glassy InGaZnO4, O atom (bonded to 2 Ga and 1 Zn; 3.10 Å from the defect) at interstitial H (charge -1; as a hydroxyl; nearest metals Ga at 2.5 Å, Ga at 2.7 Å, In at 2.8 Å, Ga at 3.2 Å and Zn at 3.2 Å) | HSE06 on r²SCAN geometries (remark: such values missed their lab check; a learned potential made the glass; it may ionize in a larger cell; metals trap two of the electrons, and in HSE06 such forms are almost never as stable as charge +1; includes a lasting rearrangement of the glass) | NQCC C_Q for ¹⁷O: 4.84 MHz